| Formula | System | Functional | Remark | Result |
|---|---|---|---|---|
| CH2NH2* → CH2* + NH2* on Ni/Si-terminated NiSi(111) | - | rev-vdW-DF2 | not checked against measurements | reaction energy at infinite separation of the adsorbed species -0.67 eV |
| a-HfO2 with a surface OH coverage of 6.7 per nm² | reaction [C11H19O2]* + HfCp(NMe2)3 → NMe2* + [C11H19O2]Hf(C5H5)(NMe2)2* (HfCp(NMe2)3 = (cyclopentadienyl)tris(dimethylamido)hafnium) at a full inhibitor layer of 2,2,6,6-tetramethyl-3,5-heptanedione (enol) (bound by Hthd + OH* → C11H19O2* + H2O; 1.7 per nm²), less one molecule per cell,, lateral cell area: 1.19 nm² | r²SCAN+rVV10 | not checked against measurements; a product has no bond to the surface, and might desorb; one patch of a glass that a learned potential made | reaction energy from the separated reactants to the adsorbed products -0.47 eV |